DFT results

crystal, space group, method, remark, energy relative to the R32 structure [meV/atom]
Ag3CuSe2, Ibam, HSE, doubtful: it includes the strain energy of another functional's geometry, 19.47
Au5In, P2/m, AM05, doubtful: it includes the strain energy of another functional's geometry, 4.73